DFT results

1. wurtzite gallium mononitride, pair made of the N self-interstitial and Sc substituting for Ga (Nᵢ–Sc_Ga), overall spin moment 1 μB when the defect charge is 0, 0 μB when it is -1: DD-r²SCAN + one-dimensional multiphonon theory with HSE06 coupling (remark: other routes probably dominate; depends on where the coupling is taken; such values missed their lab check badly, and real capture can be far faster) direct multiphonon capture cross-section at 300 K (hole capture at charge -1) 1.4e-22 cm²
2. the reaction Ir(CH2CHCH2)3* → Ir(CH2CHCH2)2(CH2CCH2)* + H* on Ir(111) precovered with 5.0 CH3C per nm², 1.61 nm² cell: rev-vdW-DF2 (remark: this method puts whole depositions too far uphill) reaction energy (each species adsorbed separately) -1.96 eV